{"formula": "AlHf2N3Ti2", "sg": "P-3m1", "case": "+0.75% biaxial strain parallel to (0001)", "xc": "PET-MAD-S 1.6 (machine-learned potential)", "ΔE vs. the undeformed cell [meV atom⁻¹]": 1.604, "mean in-plane stress σ_∥ (positive = tensile) [GPa]": 2.699}
{"formula": "Cl3Cr2F3", "case": "isolated sheet, in-plane uniaxial ε = +2.4%, ⊥ shortest lattice translation", "xc": "MACE-MPA-0 (machine-learned potential)", "ΔE vs. the undeformed cell [meV atom⁻¹]": 2.735, "uniaxial stress (tension positive) [N/m]": 0.992}